DFT results

With harmonic transition-state theory on r2SCAN+rVV10//rev-vdW-DF2, we obtain for the reaction CH3CH2I* → CH2CH2I* + H* on Rh(111) (remark: the same calculation in rev-vdW-DF2 missed its lab check on barriers; the slab's lower magnetic state isn't used; a reactant or product has no intact minimum; further bonds break past the saddle) a log10 of the forward rate constant in s⁻¹ (200 °C) of 11.7, a log10 of the forward rate constant in s⁻¹ (300 °C) of 11.9, a log10 of the forward rate constant in s⁻¹ (400 °C) of 12.0 and a log10 of the reaction probability per collision from the gas (300 °C) of 0.0.